ZrSiO<sub>4</sub> (F-43m, No. 216) (at 1.5 GPa) was studied in DFT-PBEsol, where its computed band gap E<sub>g</sub> equals 5.07 eV. When ZrSiO4 (body-centred tetragonal, I41/amd) at ambient pressure is measured, the band gap is 6.5 eV (approximate).
Within HSEsol, Sr<sub>3</sub>Fe<sub>2</sub>O<sub>5</sub> (Immm, No. 71) (+1% biaxial strain in the (001) plane) (remark: doubtful) is found to have a net magnetic moment μ of 0.80 μB per atom.